DFT results

We ran rev-vdW-DF2 on gaseous Co(cod)(C5H5) (derived from the crystal (space group P21/c, 4 formula units per primitive cell)) and found that its lowest harmonic vibrational frequency is 11 cm-1.